When BaMgAs2O7 (P-1) is calculated with r2SCAN meta-GGA, the density is 4.76 g/cm³, the energy above the lowest-energy combination of other phases is 6 meV/atom and the cohesive energy (E_coh) is 4.84 eV per atom.
When tetragonal Al₂Zn₄CaGe₂ (#123) is calculated with r2SCAN meta-GGA, the net spin moment is 0.00 μB per atom.
We ran r2SCAN meta-GGA on hexagonal SnZnLa (#186) and found that its net spin moment is 0.00 μB per atom.
When BaTl6Bi (Fm-3m) is calculated with r2SCAN+rVV10, for the best-conducting or the mean polarisation, the lowest plasmon energy (best-conducting or mean polarization) is 10.28 eV.
When rhombohedral ZnLiO (#166) is calculated with an independent-particle absorption spectrum (r2SCAN, shifted to HSE06's gap), the high-frequency dielectric constant ε∞ in the independent-particle approximation is 6.08, the static birefringence Δn (IPA) is 0.015, the independent-particle refractive index in the long-wavelength limit is 2.47 and the theoretical absorption onset offset E_onset − Eg is 0.72 eV.
We ran r2SCAN meta-GGA on orthorhombic AlNa₃P₂ (#72) and found that its net spin moment is 0.00 μB per atom.
When Cu2NiMnO6 (R3) is calculated with r2SCAN+U, the density is 5.94 g/cm³.
When tetragonal K₂TeI₂Cl₄ (#87) is calculated with an independent-particle absorption spectrum (r2SCAN, shifted to HSE06's gap), the high-frequency dielectric constant ε∞ in the independent-particle approximation is 4.49, the polarization-dependent absorption edge shift is 0.01 eV and the theoretical absorption onset offset E_onset − Eg is 0.26 eV.
When orthorhombic Al₂Re₃MoB₄ (#38) is calculated with r2SCAN meta-GGA, the density is 11.71 g/cm³, the energy above the lowest-energy combination of other phases is 105 meV/atom, the cohesive energy (E_coh) is 6.35 eV per atom and the density of states at the Fermi level is 0.23 per eV per atom.
We ran GW (G₀W₀@r2SCAN) on monoclinic SnPbSr₄ (#11) (start: r²SCAN) and found that its theoretical band gap Eg is 0.71 eV.
We ran a learned potential on tetragonal In₅Hg₆ (#123) (pair: Hg In) and found that its minimum energy cost of exchanging two atoms (MLIP) is 0.10 eV and its ML-potential energy of the most stable other small-cell ordering relative to this one is 3 meV/atom.
When hexagonal Pt₃PdRhBa (#187) is calculated with r2SCAN, for the best-conducting or the mean polarisation (remark: above a zero of ε1 at 7.38 eV that is too damped to count), the lowest plasmon energy (best-conducting or mean polarization) is 22.73 eV.
We ran r2SCAN+rVV10 on hexagonal In₂Sr (#194) and found that its current spin polarization (I_maj − I_min)/(I_maj + I_min) is 0.0 %, its root mean square Fermi velocity is 5.27 10⁵ m/s, its lowest plasma frequency ωp along any direction is 1.15 eV, its ρλ product is 108.3 10⁻¹⁶ Ω m², its minimum ρλ over the transport axes is 89.2 10⁻¹⁶ Ω m² and its (ρλ)_max (worst axis) is 189.8 10⁻¹⁶ Ω m².
We ran r2SCAN meta-GGA on LiSrLaI6 (P-31c) and found that its average volume per atom is 42.9 Å³/atom.
When tetragonal BeMgCl₄ (#82) is calculated with r2SCAN+rVV10, the volumetric elastic modulus is 15 GPa, the shear modulus of elasticity is 8 GPa and the Young modulus is 21 GPa.
We ran isotropic Eliashberg theory in PBEsol on orthorhombic TlAuRa₂ (#38) and found that its isotropic Eliashberg Tc is 0.2 K.